Crystal  Space group  Case  Method  Remark  Result
WMo$_{11}$  Immm  neutral Mo vacancy (site 1 of 5), 24-atom supercell  DFT-HSE06  -  near-Fermi-level density of states (DOS, window half-width ≈ 0.4 eV) 0.532 states/eV per atom
GeSe(010) surface  Imm2  15.8 Å slab  optB88-vdW  doubtful: it includes the strain energy of another functional's geometry  E$_{surf}$ 0.3 J m⁻²